First-principles data

OFR2 run on Au2Hf [I4/mmm] finished: mean density of states in a window of roughly ±0.2 eV centred on EF = 0.487 states/eV per atom, mean magnitude of the group velocity on the Fermi surface = 3.197 10⁵ m/s
LAK run on WSnS3Se [P3m1] finished: mean density of states in a window of roughly ±0.2 eV centred on EF = 0.247 states/eV per atom
DFT (LDA) run on NiYSi2 [R-3m] finished: mean density of states in a window of roughly ±0.2 eV centred on EF = 0.321 states/eV per atom, mean magnitude of the group velocity on the Fermi surface = 6.147 10⁵ m/s
HISS run on AuPd3 [I4/mmm], at p = 2 GPa (remark: doubtful: it relaxed to a cell whose proportions differ from the given one's by over 8%) finished: mean density of states in a window of roughly ±0.2 eV centred on EF = 0.658 states/eV per atom, mean magnitude of the group velocity on the Fermi surface = 5.293 10⁵ m/s
hybrid DFT (HSE06) run on Ti5Ir [Cmmm] finished: mean density of states in a window of roughly ±0.2 eV centred on EF = 0.810 states/eV per atom
hybrid DFT (HSE06) run on V2H [C222], on the lattice of Ta2H finished: mean density of states in a window of roughly ±0.2 eV centred on EF = 0.462 states/eV per atom, mean magnitude of the group velocity on the Fermi surface = 3.801 10⁵ m/s
DFT (LDA) run on PtNi [Pm-3m] finished: mean density of states in a window of roughly ±0.2 eV centred on EF = 1.648 states/eV per atom
HISS run on AgLaMg4 [P4/mmm] (remark: doubtful) finished: mean density of states in a window of roughly ±0.2 eV centred on EF = 0.425 states/eV per atom
DFT (r2SCAN) run on RhAuSn2 [P-3m1], on the lattice of NiAuSn2 finished: mean density of states in a window of roughly ±0.2 eV centred on EF = 0.373 states/eV per atom, mean magnitude of the group velocity on the Fermi surface = 9.542 10⁵ m/s, polarization-averaged intraband plasma energy = 7.279 eV, free-carrier plasma energy in the ab plane = 8.052 eV, bare c-axis plasma frequency ωp,c = 5.411 eV, ρ × λ (directional average) = 9.703 10⁻¹⁶ Ω m²
WC run on Al4CuTi [I4/mmm] finished: mean density of states in a window of roughly ±0.2 eV centred on EF = 0.941 states/eV per atom
OFR2 run on RhVMo2 [P4/mmm], lattice fixed to that of Ta2VRh finished: mean density of states in a window of roughly ±0.2 eV centred on EF = 1.150 states/eV per atom, mean magnitude of the group velocity on the Fermi surface = 2.828 10⁵ m/s
DFT (LDA) run on KAgPCl6 [C2] (remark: doubtful: it relaxed to a cell whose proportions differ from the given one's by over 8%) finished: mean density of states in a window of roughly ±0.2 eV centred on EF = 0.323 states/eV per atom
r2SCAN+rVV10 run on In2Sc2O [R-3m] finished: mean density of states in a window of roughly ±0.2 eV centred on EF = 0.410 states/eV per atom
DFT (r2SCAN) run on Ga2Fe2YC [P4/mmm], biaxial ε∥ = -1.5%, (001) plane finished: mean density of states in a window of roughly ±0.2 eV centred on EF = 0.485 states/eV per atom, ΔE vs. the undeformed cell = 8.111 meV/atom, direction-averaged in-plane stress σip (positive for tension) = -6.588 GPa
AM05 run on Ni5Ti [Cmmm] finished: mean density of states in a window of roughly ±0.2 eV centred on EF = 1.049 states/eV per atom
DFT (LDA) run on WMo4 [C2/m] finished: mean density of states in a window of roughly ±0.2 eV centred on EF = 0.624 states/eV per atom